First-principles data

Formula  Space group  Functional  Remark  Mixing enthalpy with respect to P4/mmm RbAlHf$_2$O$_6$ and P4/mmm RbAlHf$_2$S$_6$ [meV/atom]
RbAlHf$_2$S$_5$O  Amm2  DFT (PBE)  doubtful: the cell and its end members may not have kept one structure  -38.27